DFT results

r²SCAN+rVV10 run on Be2SnSiSbAs3 (space group P2221) finished: ρ_calc = 4.87 g/cc, decomposition energy (negative if stable) = 56 meV atom⁻¹, cohesive energy (E_coh) = 3.67 eV atom⁻¹
DD-r²SCANH run on Ca3NF3 (space group Pm-3m) finished: difference between the lowest direct and fundamental band gaps (E_dir − Eg) in DD-r2SCANH = 0.00 eV
r²SCAN+rVV10 run on Be10Ge3Te16 (space group P-43n) finished: ρ_calc = 5.29 g/cc, decomposition energy (negative if stable) = 20 meV atom⁻¹, cohesive energy (E_coh) = 3.45 eV atom⁻¹
r2SCAN run on Pt3Ge2 (space group Pnma) finished: elongation of the Wulff polyhedron = 1.15, Wulff shape flatness = 1.27, relative area of the most exposed facet family in the Wulff construction = 23 %, average surface energy of the equilibrium crystal shape = 1.21 J m⁻², formation energy of a 5 nm nanoparticle = -0.283 eV atom⁻¹, Wulff shape sphericity Ψ = 0.93
r2SCAN run on KTlTa2Te2O12 (space group Imm2), (010) surface finished: surface energy = 1.22 J m⁻²
the study of adsorption in HSE06+D4 (starting from r²SCAN's structures) run on ZnNb4S8 (space group F-43m), (100) face finished: E_ads(H) from HSE06+D4 = -0.27 eV
r2SCAN run on Sc4TaN5 (space group Immm), (010) face finished: r2SCAN molecular adsorption energy of H2 = -0.09 eV
r2SCAN run on Ti2CuHg (space group P4/nmm) finished: formation energy per atom = -0.10 eV atom⁻¹
r2SCAN run on Mo2ReIr3 (space group Pmma) finished: formation energy per atom = -0.35 eV atom⁻¹
r2SCAN run on ScGa3N4 (space group Cm) finished: B0 = 178 GPa
HSE06 run on LiCd2Zn2AlS6 (space group P1) finished: computed minimum direct energy gap = 3.33 eV
r2SCAN run on BiSc(BO3)2 (space group R-3), (10-17) face finished: surface energy = 0.71 J m⁻²